First-principles data

r²SCAN+rVV10 predicts that one Ar atom in SiO2 glass (diffusion bottleneck of a single cell, in an Si9O9 ring, centered 2.18 Å from the closest atom of the guest-free glass, closest contact d(Ar–O) = 2.61 Å) (remark: a learned potential made the glass) has a hopping distance for the barrier crossing of 6.1 Å, a maximum host-atom displacement between the endpoints of the migration step of 0.4 Å, a single-jump Ea from the less stable side (coarser settings) of 1.16 eV and a barrier height of that single hop above the lower of its two minima, at coarser numerical settings of 1.46 eV.